DFT results

compound & space group & system & theory & specific surface energy [J/m2] \\
\hline
Cu₄Mo₅O₁₇(100) slab & P1̄ & half a layer of O termination above O, half a layer of O and O & r²SCAN & 0.4 \\
La₄N₂S₃(101) slab & Pnnm & S (out of LaS) termination above La (out of LaS) and La & r²SCAN & 0.8 \\
NbPd₆Au(101) slab & P4/mmm & half a layer of PdAu termination above 2 Pd & r²SCAN & 1.9 \\
LaY₄In₅(110) slab & P4/mmm & LaY₄In₅ termination above LaY₄In₅ & r²SCAN & 0.9 \\
CsMnI3 & P63/mmc & (11-20) surface, ending in half a plane of I over CsMnI & r2SCAN+U+rVV10 & 0.2 \\
CaScO(BO₃) & Pnma & (110) surface plane, half a layer of O termination above B & r²SCAN & 0.9 \\
PtB (platinum monoboride) & R3̄m & (101̄1) surface plane, Pt termination above B & r²SCAN & 1.9 \\
BaCuAs & P63/mmc & (10-12) surface, ending in CuAs over 2 Ba & r2SCAN+rVV10 & 0.8 \\
CaGa₂O₄ (calcium gallate) & Pna2₁ & (100) surface plane, O (out of 3 O) termination above 2 O (out of 3 O) and CaO & r²SCAN & 1.2 \\
EuRhSi3 & I4mm & (100) surface, ending in EuRhSi3 over EuRhSi3 & r²SCAN & 1.2 \\
anosovite-type tantalum(V) nitride(100) slab & - & Ta₃N₅ termination above Ta₃N₅ & r²SCAN & 1.5 \\
TiMoC₂(0001) slab & R3̄m & half a layer of Ti termination above C & r²SCAN & 3.5 \\
MgGeAs₂ (magnesium germanium arsenide) & I4̄2d & (101) surface plane, half a layer of As termination above Mg & r²SCAN & 0.8 \\
C₂H₈Br₃CuNO(011) slab & P1̄ & 2 H termination above 2 H and C & r2SCAN+rVV10 & 0.2 \\
LaPt & Cmcm & (001) surface, ending in LaPt over LaPt & r²SCAN & 1.1 \\
LaRhIn₂(112) slab & Cmcm & In termination above Rh & r²SCAN & 0.9 \\